Simulation summary

Within transition-state theory on r²SCAN+rVV10, Mo(CO)6 adsorbed on a full inhibitor layer of butanal (bound by butanal → C4H7O* + ½ H2; 5.6 per nm²) on pristine TiN(100) (cell footprint 1.78 nm²) (remark: not checked against measurements; with estimated vibrations) is found to have a Arrhenius activation energy of molecular desorption (250 °C) of 0.44 eV, a log10 of the prefactor of molecular desorption in s⁻¹ (250 °C) of 16.4, a log10 of the rate constant of molecular desorption in s⁻¹ (150 °C) of 11.1, a log10 of the rate constant of molecular desorption in s⁻¹ (250 °C) of 12.2 and a log10 of the rate constant of molecular desorption in s⁻¹ (350 °C) of 12.8.
Within transition-state theory on r²SCAN+rVV10, the reaction [C8H20NSi]* + Ru(EtCp)2 → EtCp* + [C8H20NSi]Ru(EtCp)* (Ru(EtCp)2 = bis(ethylcyclopentadienyl)ruthenium) at a full inhibitor layer of butyl(dimethylamino)dimethylsilane (bound by SiMe2(nBu)(NMe2) → SiC8H20N* + ½ H2; 1.3 per nm²) on clean Cu(111) surface (surface cell area 1.48 nm², p = 10 Pa) (remark: not checked against measurements; an unconfirmed saddle; with estimated vibrations) is found to have a log10 of the prefactor of the reaction from the adsorbed state in s⁻¹ (250 °C) of 13.9 and a log10 of the rate constant of the reaction from the adsorbed state in s⁻¹ (250 °C) of -11.9.
Within transition-state theory on ωB97M-V//r²SCAN+rVV10, the reaction C10H23Si* + H2 → C10H24Si + H* at a full inhibitor layer of (dimethylamino)dimethyl(octyl)silane (bound by SiMe2(nOct)(NMe2) + H* → SiC10H23* + C2H7N; 0.7 per nm²) on methylated a-SiO2 (SiOCH model) with 2.8 Si-CH3 and 1.4 OH per nm² (surface cell area 1.45 nm², p = 10 Pa) (remark: r2SCAN+rVV10 missed its lab check on layers' densities and losses; crowded by its periodic images; one patch of a glass that a learned potential made; the slab may have a lower form) is found to have a log10 of the net rate per site in s⁻¹, ignoring competing reactions (150 °C) of -29.3, a log10 of the net rate per site in s⁻¹, ignoring competing reactions (250 °C) of -23.1, a log10 of the net rate per site in s⁻¹, ignoring competing reactions (350 °C) of -18.9 and a log10 of the net rate per site in s⁻¹, ignoring competing reactions (450 °C) of -15.9.
The reaction O-H* + Si(nPr)(OMe)3 → O-Si(nPr)(OMe)2* + MeOH (Si(nPr)(OMe)3 = trimethoxy(propyl)silane) on amorphous WO3 with 4.1 OH per nm² (a model of tungsten's native oxide) (1.46 nm² cell, gas at 10 Pa) was studied in transition-state theory on ωB97M-V//r²SCAN+rVV10 (remark: r2SCAN+rVV10 missed its lab check on sticking probabilities; a higher saddle may lie on the way; an approximate top, which may be no true saddle; one patch of a glass that a learned potential made; with estimated vibrations), where its Arrhenius activation energy of the reaction from the adsorbed state (250 °C) equals 0.69 eV, its log10 of the rate constant of the reaction from the adsorbed state in s⁻¹ (250 °C) equals 4.6, its log10 of the reverse rate constant in s⁻¹ (250 °C) equals 1.2 and its log10 of the reaction probability per collision (250 °C) equals -4.2.
MoCl5 adsorbed on a full inhibitor layer of aniline (bound by aniline → C6H6N* + ½ H2; 3.3 per nm²) on bare Ru(10-10) (0.92 nm² cell) was studied in rev-vdW-DF2//r²SCAN+rVV10 (remark: not checked against measurements; its electronic state is in doubt; r2SCAN+rVV10's magnetism here may be an artefact; the adsorbed precursor is ionized, so this holds only at about one per cell), where its molecular adsorption energy (negative if bound) equals -1.67 eV.
MoO2Cl2 adsorbed on a full inhibitor layer of pyridine (bound by pyridine → C5H4N* + ½ H2; 5.2 per nm²) on bare cubic TaN(100), distorted (surface cell area 1.54 nm², p = 10 Pa) was studied in transition-state theory on r²SCAN+rVV10 (remark: not checked against measurements; the adsorbed precursor is ionized, so this holds only at about one per cell; the ideal slab's distortion is peculiar to this cell; the reference layer relaxed to a lower form; with estimated vibrations), where its log10 of the equilibrium fractional coverage by the intact molecule, ignoring reactions (400 °C) equals -4.2.
Within r²SCAN+rVV10, the reaction HfCp(NMe2)3 → C11H22HfN3* + H* (by C-H scission; HfCp(NMe2)3 = (cyclopentadienyl)tris(dimethylamido)hafnium) on bare NiSi(010), in the setting Pnma, whose b is the shortest axis (1.13 nm² cell) (remark: crowded by its periodic images; the slab has a lower form) is found to have a Bader charge of the reacting Ni atom at the transition state of -0.28 e, a Bader charge of the reacting Si atom at the transition state of 0.86 e, a Bader charge of the reacting C atom at the transition state of 0.13 e and a Bader charge of the reacting H atom at the transition state of -0.05 e.
Within transition-state theory on rev-vdW-DF2//r²SCAN+rVV10, the reaction [C4H9S]* + Hf(NMe2)4 → NMe2* + [C4H9S]Hf(NMe2)3 (Hf(NMe2)4 = tetrakis(dimethylamido)hafnium) at a full inhibitor layer of butanethiol (bound by BuSH → C4H9S* + H*; 3.6 per nm²) on clean CoSi2(111) terminated by a Si-Co-Si trilayer (surface cell area 1.10 nm², p = 10 Pa) (remark: not checked against measurements; a higher saddle may lie on the way; from a constrained structure, not a true saddle; the true top may be higher; with estimated vibrations) is found to have a log10 of the net rate per site in s⁻¹, ignoring competing reactions (150 °C) of -43.9, a log10 of the net rate per site in s⁻¹, ignoring competing reactions (250 °C) of -37.0 and a log10 of the net rate per site in s⁻¹, ignoring competing reactions (350 °C) of -32.3.